Computed values

HSE gives Ti2Nb2In [C2/m] a calculated bandgap of 0.00 eV.